First-principles data

AuMg4Sc5 (P4/mmm, #123) was studied in r2SCAN, where its J_s equals 0.015 T and its electron spin polarisation at ε_F equals -1 %.